Computed values

CCHCHCHC adsorbed on Si-terminated ZrSi2(021) (axes c < a < b) | optB88-vdW//rev-vdW-DF2 (remark: the same calculation in rev-vdW-DF2 missed its lab check) | formation energy (against CH4(g) and H2(g)) 6.05 eV
amorphous multicomponent oxide with In, Ga and Zn cations in a mole ratio of 5:1:3, In atom (neighbours O at 2.03, 2.03, 2.09, 2.34 and 2.40 Å; nearest metal Ga at 3.03 Å; 3.08 Å from the defect) at interstitial H (charge +1; as a hydroxyl; nearest metals Zn at 2.4 Å, In at 2.7 Å, In at 2.9 Å, In at 2.9 Å and In at 2.9 Å) | LAK on r²SCAN geometries (remark: such values missed their lab check, which had only other elements; a learned potential made the glass; includes a lasting rearrangement of the glass) | quadrupole coupling C_Q of ¹¹⁵In 355 MHz | field-gradient asymmetry η 0.65
gaseous IrOF3, name: trifluorooxoiridium | ωB97M-V without VV10//ωB97X-D3(BJ) | dipole moment 1.86 D
amorphous Ga-Zn oxide (Ga:Zn = 1:1), Ga atom (neighbours O at 1.81, 1.86 and 1.89 Å; nearest metal Zn at 2.54 Å; 2.2 Å from the defect) with the most spin in its sphere at an O vacancy holding one H (charge 0; as H on metal; the missing O was bonded to 1 Ga and 3 Zn; nearest metals Zn at 1.7 Å, Zn at 2.0 Å, Ga at 2.2 Å, Zn at 2.7 Å and Ga at 3.3 Å) | r2SCAN (remark: not checked against measurements; a learned potential made the glass; this method's Ga and In couplings were 30 to 70% too small in two measured radicals; the isotropic part lacks core polarization; this form is never the stable one in HSE06) | isotropic ⁶⁹Ga hyperfine coupling 1463 MHz | principal ⁶⁹Ga hyperfine value (smallest in size) 1396 MHz | principal ⁶⁹Ga hyperfine value (middle in size) 1406 MHz | principal ⁶⁹Ga hyperfine value (largest in size) 1587 MHz
S diffusion in the fcc Rh matrix, away from grain boundaries | PBEsol (remark: the same calculation in r2SCAN missed its lab check) | migration barrier of the pair of substitutional S and a vacancy on Rh sites 1.11 eV | migration barrier of the S interstitial or interstitialcy 1.97 eV
solid CH3GeNO (SMILES O=C=[N][GeH3]), molecular crystal, space group Pnma, 4 formula units per primitive cell | rev-vdW-DF2 (remark: this method missed its lab check on differences between like compounds; melting and decomposition are ignored; this functional's sublimation energies depend on the pseudopotentials) | log10 of the vapor pressure in Pa (-125 °C) -2.7 | log10 of the vapor pressure in Pa (-75 °C) 1.7 | log10 of the vapor pressure in Pa (-25 °C) 4.3 | log10 of the vapor pressure in Pa (25 °C) 5.9 | sublimation temperature at a vapor pressure of 1 Torr 205 K
initially bare wurtzite ZnO(101̄0) after replacing 6.0 O per nm² with S, reaction O(surface) + H2S(g) → S(surface) + H2O(g), surface unit cell of 1.34 nm² | r²SCAN+rVV10 (remark: not checked against measurements) | mean reaction energy (from zero up to this coverage) -0.96 eV | mean reaction energy (from 4.5 per nm² up to this coverage) -0.69 eV
gas-phase dissociation Cu(acac)(PF3)⁺ → Cu(PF3)⁺ + acac, acac: acetylacetonato | ωB97M-V//ωB97X-D3(BJ) (remark: not checked against measurements) | dissociation energy at 0 K 2.95 eV
dissociation of adsorbed Si₃H₈ into adsorbed SiH₃SiH₂ and SiH₃ on the Si-terminated CoSi₂(111) surface | harmonic transition-state theory on rev-vdW-DF2 (remark: this method missed its lab check on barriers) | log10 of the reaction probability per collision from the gas (300 °C) -6.9
a-TiO₂ with a surface OH coverage of 4.1 per nm², reaction O-H* + Mo(NMe2)4 → O-Mo(NMe2)3* + HNMe2 (Mo(NMe2)4 = tetrakis(dimethylamido)molybdenum), lateral cell area 1.46 nm², under 10 Pa of gas | transition-state theory on r²SCAN+rVV10 (remark: this method missed its lab check on sticking probabilities; a lower path may exist; an electron probably moves on adsorption; one patch of a glass that a learned potential made) | Arrhenius activation energy of the reaction from the adsorbed state (250 °C) 0.65 eV | log10 of the prefactor of the reaction from the adsorbed state in s⁻¹ (250 °C) 12.2 | log10 of the rate constant of the reaction from the adsorbed state in s⁻¹ (250 °C) 6.0
Si(OEt)4 adsorbed on bare α-Al2O3(0001), adsorbed as the whole molecule, 0.73 per square nanometre | r²SCAN+rVV10 | deformation energy of the surface 0.48 eV | deformation energy of the adsorbate 0.30 eV | interaction energy of the deformed adsorbate and surface -3.27 eV | nonlocal dispersion term of the adsorption energy -0.73 eV
diamond cubic Si (Fd-3m), Ge on Si's site next to Zn on Si's site, charge +1, spin 3/2, about C3v symmetry, nucleus: Ge with 3 Si at 2.39 Å and 1 Zn at 2.49 Å, part of the defect, 2.49 Å from the atom with the most spin | PBEsol on HSE06 geometries (remark: the ground state is unsure; probably depends on the cell's size; sensitive to the k-mesh; the isotropic part lacks core polarization) | isotropic ⁷³Ge hyperfine coupling a -6.00 MHz | axial ⁷³Ge hyperfine coupling b (A∥ = a + 2b) -2.95 MHz